{"compound": "monoclinic Ni5OF8", "space_group": "C2/m, no. 12", "method": "r2SCAN+U", "net magnetic moment [μB/atom]": 0.00}
{"compound": "thiospinel Rh2CuS4", "method": "r2SCAN meta-GGA", "bulk modulus [GPa]": 120}
{"compound": "monoclinic Pa4CuTl11F32", "space_group": "Cm, no. 8", "method": "PBE0", "formation energy [eV/atom]": -2.95}
{"compound": "Sb2TeSe5", "space_group": "Cmcm", "system": "(130) surface", "method": "RPBE", "remark": "relaxed again to a b axis 17% longer than its try's", "adsorption energy of OH by RPBE [eV]": 1.00}